Formula	System	Functional	Remark	Result
melt-quenched amorphous InGaZnO4 (quench rate 270 K/ps)	In atom (bonded to 5 O and 1 H; to 6 O without the defect; 2.21 Å from the defect) at an O vacancy holding one H (charge -1; as H on metal; the missing O was bonded to 2 In, 1 Ga and 1 Zn; nearest metals Ga at 1.8 Å, Zn at 1.9 Å, In at 2.3 Å, In at 3.5 Å and In at 3.6 Å)	LAK on r²SCAN geometries	such values missed their lab check, which had only other elements; a learned potential made the glass; metals trap two of the electrons, and in HSE06 such forms are almost never as stable as charge +1; includes a lasting rearrangement of the glass	¹¹⁵In NMR quadrupolar coupling parameter C_Q 200 MHz
amorphous 4:2:3 indium-gallium-zinc oxide	In atom (bonded to 6 O; 2.66 Å from the defect) at interstitial H (charge +1; as a hydroxyl; nearest metals Ga at 2.4 Å, In at 2.7 Å, Ga at 2.8 Å, In at 2.8 Å and In at 2.8 Å)	DFT-r2SCAN	such values missed their lab check, which had only other elements; a learned potential made the glass	¹¹⁵In NMR quadrupolar coupling parameter C_Q -145 MHz; electric field gradient asymmetry parameter 0.61
amorphous 3:1:1 indium-gallium-zinc oxide	In atom (bonded to 6 O at 2.04 to 2.40 Å), defect-free, quenched sample 3	LAK on r²SCAN geometries	such values missed their lab check, which had only other elements; a learned potential made the glass	¹¹⁵In NMR quadrupolar coupling parameter C_Q 283 MHz
amorphous indium-gallium oxide (2:1 In:Ga)	In atom (bonded to 4 O at 2.04 to 2.07 Å), defect-free, quenched sample 1	HSE06 on r²SCAN geometries	such values missed their lab check, which had only other elements; a learned potential made the glass; the sign means little, as η is near 1	¹¹⁵In NMR quadrupolar coupling parameter C_Q -113 MHz
amorphous 2:1:1 indium-gallium-zinc oxide	In atom (neighbours O at 2.08, 2.12, 2.18, 2.30, 2.31 and 2.36 Å; nearest metal Ga at 3.01 Å; 2.6 Å from the defect) at interstitial H (charge +1; as a hydroxyl; nearest metals In at 2.6 Å, In at 2.8 Å, Ga at 2.8 Å, In at 2.9 Å and Ga at 3.1 Å)	DFT-r2SCAN	such values missed their lab check, which had only other elements; a learned potential made the glass	¹¹⁵In NMR quadrupolar coupling parameter C_Q 164 MHz; electric field gradient asymmetry parameter 0.40
amorphous In-Ga-Zn oxide (In:Ga:Zn = 2:3:1)	In atom (bonded to 5 O at 2.01 to 2.32 Å), defect-free, quenched sample 1	HSE06 on r²SCAN geometries	such values missed their lab check, which had only other elements; a learned potential made the glass	¹¹⁵In NMR quadrupolar coupling parameter C_Q -237 MHz
amorphous In-Ga oxide (In:Ga = 1:1)	In atom (bonded to 5 O; 3.52 Å from the defect) at an O vacancy (charge 0; the missing O was bonded to 3 In; nearest metals In at 1.7 Å, In at 1.9 Å, In at 2.6 Å, Ga at 3.4 Å and Ga at 3.5 Å)	HSE06 on r²SCAN geometries	such values missed their lab check, which had only other elements; a learned potential made the glass	¹¹⁵In NMR quadrupolar coupling parameter C_Q 360 MHz
amorphous 3:1:2 indium-gallium-zinc oxide	In atom (bonded to 7 O at 2.14 to 2.43 Å), defect-free, quenched sample 6	r²SCAN with semicore states	such values missed their lab check, which had only other elements; a learned potential made the glass	¹¹⁵In NMR quadrupolar coupling parameter C_Q -138 MHz
amorphous In-Ga-Zn oxide (In:Ga:Zn = 2:2:1)	In atom (bonded to 6 O; 2.70 Å from the defect) at interstitial H (charge +1; as a hydroxyl; nearest metals Zn at 2.3 Å, Zn at 2.5 Å, In at 2.7 Å, Ga at 2.9 Å and Ga at 3.0 Å)	LAK on r²SCAN geometries	such values missed their lab check, which had only other elements; a learned potential made the glass; includes a lasting rearrangement of the glass	¹¹⁵In NMR quadrupolar coupling parameter C_Q -108 MHz
amorphous 10:1:1 indium-gallium-zinc oxide	In atom (bonded to 6 O at 2.12 to 2.44 Å), defect-free, quenched sample 2	LAK on r²SCAN geometries	such values missed their lab check, which had only other elements; a learned potential made the glass	¹¹⁵In NMR quadrupolar coupling parameter C_Q 169 MHz
amorphous In-Ga-Zn oxide (In:Ga:Zn = 1:1:4)	In atom (bonded to 5 O; to 6 O without the defect; 3.58 Å from the defect) at an O vacancy holding one H (charge +1; as H on metal; the missing O was bonded to 4 Zn; nearest metals Zn at 2.0 Å, Zn at 2.0 Å, Zn at 2.0 Å, Zn at 3.0 Å and Zn at 3.4 Å)	HSE06 on r²SCAN geometries	such values missed their lab check, which had only other elements; a learned potential made the glass	¹¹⁵In NMR quadrupolar coupling parameter C_Q -197 MHz
amorphous indium-zinc oxide (2:1 In:Zn)	In atom (bonded to 5 O at 2.05 to 2.20 Å), defect-free, quenched sample 1	HSE06 on r²SCAN geometries	such values missed their lab check, which had only other elements; a learned potential made the glass	¹¹⁵In NMR quadrupolar coupling parameter C_Q -224 MHz
amorphous 3:2:1 indium-gallium-zinc oxide	In atom (with a share of the trapped electrons; neighbours O at 2.11, 2.14, 2.28 and 2.57 Å; nearest metal In at 2.87 Å; 2.08 Å from the defect) at an O vacancy (charge 0; the missing O was bonded to 2 In and 2 Ga; nearest metals In at 2.1 Å, In at 2.1 Å, Ga at 2.1 Å, Ga at 2.4 Å and In at 3.5 Å)	DFT-r2SCAN	such values missed their lab check, which had only other elements; a learned potential made the glass	¹¹⁵In NMR quadrupolar coupling parameter C_Q -349 MHz; electric field gradient asymmetry parameter 0.16
amorphous indium-zinc oxide (1:1 In:Zn)	In atom (bonded to 5 O and 1 H; to 6 O without the defect; 2.14 Å from the defect) at an O vacancy holding one H (charge +1; as H on metal; the missing O was bonded to 3 In and 1 Zn; nearest metals Zn at 2.0 Å, In at 2.2 Å, In at 2.2 Å, In at 2.7 Å and Zn at 3.3 Å)	LAK on r²SCAN geometries	such values missed their lab check, which had only other elements; a learned potential made the glass	¹¹⁵In NMR quadrupolar coupling parameter C_Q -96 MHz
In2O3 with an amorphous structure	In atom (bonded to 6 O; 3.75 Å from the defect) at an O vacancy (charge 0; the missing O was bonded to 3 In; nearest metals In at 1.5 Å, In at 2.0 Å, In at 2.3 Å, In at 3.4 Å and In at 3.6 Å)	DFT-r2SCAN	such values missed their lab check, which had only other elements; a learned potential made the glass; it may ionize in a larger cell	¹¹⁵In NMR quadrupolar coupling parameter C_Q 324 MHz; electric field gradient asymmetry parameter 0.27
amorphous indium-gallium oxide (1:2 In:Ga)	In atom (bonded to 6 O; 3.80 Å from the defect) at an O vacancy (charge +2; the missing O was bonded to 1 In and 2 Ga; nearest metals Ga at 1.7 Å, Ga at 1.9 Å, In at 2.2 Å, In at 3.2 Å and Ga at 3.5 Å)	HSE06 on r²SCAN geometries	such values missed their lab check, which had only other elements; a learned potential made the glass; the sign means little, as η is near 1	¹¹⁵In NMR quadrupolar coupling parameter C_Q 179 MHz